Sr4NiSb3O12 [Im-3m] by r2SCAN+U → absorptive part of the interband relative permittivity at 3 eV 0.22, absorptive part of the interband relative permittivity at 5 eV 1.4
ZrTi2SnC [No. 123] by DFT (r2SCAN) → absorptive part of the interband relative permittivity at 3 eV 17, absorptive part of the interband relative permittivity at 5 eV 11
Pd9AuBi2 [No. 123] by DFT (r2SCAN) → absorptive part of the interband relative permittivity at 0.5 eV 61, absorptive part of the interband relative permittivity at 0.75 eV 58, absorptive part of the interband relative permittivity at 1 eV 72, absorptive part of the interband relative permittivity at 1.25 eV 58, absorptive part of the interband relative permittivity at 1.5 eV 44, absorptive part of the interband relative permittivity at 2 eV 29
YRu2B2 [Fddd] by DFT (r2SCAN) → absorptive part of the interband relative permittivity at 0.5 eV 34, absorptive part of the interband relative permittivity at 0.75 eV 23, absorptive part of the interband relative permittivity at 1 eV 20, absorptive part of the interband relative permittivity at 1.25 eV 23, absorptive part of the interband relative permittivity at 1.5 eV 23, absorptive part of the interband relative permittivity at 2 eV 21
BaSrPd3P3 [Immm] by DFT (r2SCAN) → absorptive part of the interband relative permittivity at 0.5 eV 31, absorptive part of the interband relative permittivity at 0.75 eV 20, absorptive part of the interband relative permittivity at 1 eV 15, absorptive part of the interband relative permittivity at 1.25 eV 13, absorptive part of the interband relative permittivity at 1.5 eV 12, absorptive part of the interband relative permittivity at 2 eV 8.5
Y2IrPd3Ga4 [No. 115] by DFT (r2SCAN) → absorptive part of the interband relative permittivity at 0.5 eV 90, absorptive part of the interband relative permittivity at 0.75 eV 44, absorptive part of the interband relative permittivity at 1 eV 30, absorptive part of the interband relative permittivity at 1.25 eV 22, absorptive part of the interband relative permittivity at 1.5 eV 18, absorptive part of the interband relative permittivity at 2 eV 13
HfV6Ge6 [No. 191] by DFT (r2SCAN) → absorptive part of the interband relative permittivity at 0.5 eV 55, absorptive part of the interband relative permittivity at 0.75 eV 54, absorptive part of the interband relative permittivity at 1 eV 37, absorptive part of the interband relative permittivity at 1.25 eV 34, absorptive part of the interband relative permittivity at 1.5 eV 28, absorptive part of the interband relative permittivity at 2 eV 19
ScBe13 [No. 226] by DFT (r2SCAN) → absorptive part of the interband relative permittivity at 3 eV 13, absorptive part of the interband relative permittivity at 5 eV 9.5